We ran r²SCAN+U on CaY3Mn4O12 in Pm (remark: without LO-TO splitting) and found that its highest zone-center phonon is 576 cm⁻¹.
When HfRh4Zn2Al in P4/mmm is calculated with DFT (r2SCAN), the highest phonon energy is 39 meV.
We ran PBEsol+SOC on Y2Ir2Cu in Immm and found that its plasma energy is 3.5 eV, its root mean square Fermi speed is 0.35 ×10⁶ m/s, its states of both spins at Fermi level is 0.72 per eV per atom, its electron phonon coupling lambda is 0.52, its transport electron phonon coupling is 0.51 and its phonon energy below which half of the transport coupling lies is 11 meV.
When VCoP in Pnma is calculated with DFT (r2SCAN), the formation energy is -0.84 eV per atom.
We ran r²SCAN+U and HSE06 on AlCrMoO6 in P4_2nm and found that its highest polar longitudinal frequency is 835 cm-1.
We ran HSE06+SOC on magnesium indium telluride in I-4 and found that its undoped conductivity over relaxation time (a, 900 K) is 9.7e-05 ×10¹⁸ per Ω m s and its undoped conductivity over relaxation time (c, 900 K) is 6.6e-05 ×10¹⁸ per Ω m s.
We ran DFT (r2SCAN) on Ca2CdP2 in Cmc2_1 (T = 300 K) and found that its lattice thermal conductivity is 2.7 W/(m K), its isotopically pure lattice thermal conductivity is 2.7 W/(m K), its lattice thermal conductivity in 100 nm grains is 1.7 W/(m K), its lattice thermal diffusivity is 1.6 mm²/s, its isochoric heat capacity is 1.62 MJ/(m³ K) and its heat capacity weighted anharmonic linewidth percent of frequency is 2.1.
We ran r²SCAN+rVV10 on SrYAgTeSe2 in Cmcm (remark: without LO-TO splitting) and found that its highest zone-center phonon is 193 cm⁻¹.